{"formula": "(NH₄)₃(HSO₄)(SO₄)", "sg": "C2", "xc": "r2SCAN+rVV10", "conduction-band density-of-states effective mass [m_e]": 0.53, "conduction-band effective DOS at 300 K [cm^-3]": 9.8e+18, "energy separation to the next conduction band [eV]": 1.34, "hole DOS effective mass [m_e]": 21, "N_v at 300 K [cm^-3]": 2.4e+21, "splitting of the top two valence bands [eV]": 0.01}
{"formula": "SrAcAgS3", "sg": "Cmcm", "xc": "r2SCAN+rVV10", "conduction-band density-of-states effective mass [m_e]": 0.94, "conduction-band effective DOS at 300 K [cm^-3]": 2.3e+19, "energy separation to the next conduction band [eV]": 0.23, "hole effective mass m_p* [m_e]": 1.8, "hole DOS effective mass [m_e]": 2.4, "N_v at 300 K [cm^-3]": 9.3e+19}
{"formula": "K₄Na₂BiSb", "sg": "P6̄m2", "xc": "r2SCAN+rVV10", "conduction-band density-of-states effective mass [m_e]": 0.13, "conduction-band effective DOS at 300 K [cm^-3]": 1.2e+18, "energy separation to the next conduction band [eV]": 1.74, "hole effective mass m_p* [m_e]": 1.9, "hole DOS effective mass [m_e]": 3.5, "N_v at 300 K [cm^-3]": 1.6e+20}
{"formula": "GdInI", "sg": "P3̄m1", "xc": "r2SCAN+rVV10", "conduction-band density-of-states effective mass [m_e]": 1.5, "conduction-band effective DOS at 300 K [cm^-3]": 4.5e+19, "energy separation to the next conduction band of the same spin [eV]": 0.11, "hole effective mass m_p* [m_e]": 0.87, "hole DOS effective mass [m_e]": 1.1, "N_v at 300 K [cm^-3]": 3e+19}
{"formula": "melilite-type Ca₂ZnGe₂O₇", "xc": "DFT (r2SCAN)", "conduction-band density-of-states effective mass [m_e]": 0.42, "conduction-band effective DOS at 300 K [cm^-3]": 6.8e+18, "energy separation to the next conduction band [eV]": 1.96, "hole effective mass m_p* [m_e]": 3.3, "hole DOS effective mass [m_e]": 7.9, "N_v at 300 K [cm^-3]": 5.6e+20}
{"formula": "Sm(NO3)3·6H2O", "sg": "P-1", "xc": "r2SCAN+rVV10", "conduction-band density-of-states effective mass [m_e]": 9.5, "conduction-band effective DOS at 300 K [cm^-3]": 7.3e+20, "energy separation to the next conduction band [eV]": 0.05, "hole effective mass m_p* [m_e]": 39, "hole DOS effective mass [m_e]": 16, "N_v at 300 K [cm^-3]": 1.7e+21}
{"formula": "K₂BeSnSe₄", "sg": "I4̄", "xc": "r2SCAN+rVV10", "conduction-band density-of-states effective mass [m_e]": 0.43, "conduction-band effective DOS at 300 K [cm^-3]": 7.2e+18, "energy separation to the next conduction band [eV]": 1.36, "hole effective mass m_p* [m_e]": 0.69, "hole DOS effective mass [m_e]": 0.70, "N_v at 300 K [cm^-3]": 1.5e+19}
{"formula": "C₇H₁₁O₁₅S₂Sc₃", "sg": "P1̄", "xc": "r2SCAN+rVV10", "conduction-band density-of-states effective mass [m_e]": 8.5, "conduction-band effective DOS at 300 K [cm^-3]": 6.2e+20, "energy separation to the next conduction band [eV]": 0.26, "hole effective mass m_p* [m_e]": 43, "hole DOS effective mass [m_e]": 17, "N_v at 300 K [cm^-3]": 1.8e+21}